Formula  Space group  Case  Method  a-axis lattice constant [angstrom]  c-axis lattice parameter [angstrom]  Mean dopant–neighbour distance over the 6 closest atoms [angstrom]  per-atom volume change ΔV/V0 [%]
ordered Mg0.8Zn0.2O  R-3m  Sb_{Zn} center, site fraction 1/4  DFT (r2SCAN)  3.003  37.44  2.312  4.334